B2GP-PLYP-D3(BJ)//ωB97X-D3(BJ) predicts that gaseous WMe4 (name: tetramethyltungsten) (remark: the singlet is spin-contaminated, so the true gap is probably about twice this) has a singlet–triplet splitting ΔE_ST (singlet minus triplet, no ZPE) of 0.38 eV. PBE0-D3(BJ)//ωB97X-D3(BJ) predicts that gaseous Ir(CNMe)⁺ (triplet, cation of: (methyl isocyanide)iridium) (remark: the singlet is spin-contaminated, so the true gap is probably about twice this) has a singlet–triplet splitting ΔE_ST (singlet minus triplet, no ZPE) of 0.23 eV. PBE0-D3(BJ)//ωB97X-D3(BJ) predicts that gaseous Te(SH)⁺ (triplet, cation of: (sulfanyl)tellurium) (remark: the singlet is spin-contaminated, so the true gap may differ much; a ground state's spin is unsure) has a singlet–triplet splitting ΔE_ST (singlet minus triplet, no ZPE) of 0.14 eV. PBE0-D3(BJ)//ωB97X-D3(BJ) predicts that gaseous MoCpF2⁻ (triplet, anion of: (cyclopentadienyl)difluoromolybdenum) has a singlet–triplet splitting ΔE_ST (singlet minus triplet, no ZPE) of 0.29 eV and an E_el(quintet) − E_el(triplet) of 0.43 eV. r2SCAN-D4//ωB97X-D3(BJ) predicts that gaseous WF2Cl⁺ (triplet, cation of: chlorodifluorotungsten) (remark: the singlet is spin-contaminated, so the true gap may differ much; a ground state's spin is unsure) has a singlet–triplet splitting ΔE_ST (singlet minus triplet, no ZPE) of 0.05 eV. PBE0-D3(BJ)//ωB97X-D3(BJ) predicts that gaseous TaHF⁺ (triplet, cation of: fluorohydridotantalum) (remark: the singlet is spin-contaminated, so the true gap is probably about twice this) has a singlet–triplet splitting ΔE_ST (singlet minus triplet, no ZPE) of 0.30 eV. B2GP-PLYP-D3(BJ)//ωB97X-D3(BJ) predicts that gaseous Ir(PF3)⁺ (triplet, cation of: (trifluorophosphine)iridium) (remark: the singlet is spin-contaminated, so the true gap is probably about twice this) has a singlet–triplet splitting ΔE_ST (singlet minus triplet, no ZPE) of 0.25 eV. PBE0-D3(BJ)//ωB97X-D3(BJ) predicts that gaseous MoOF3⁻ (triplet, anion of: trifluorooxomolybdenum) (remark: the singlet is spin-contaminated, so the true gap is probably about twice this) has a singlet–triplet splitting ΔE_ST (singlet minus triplet, no ZPE) of 0.30 eV.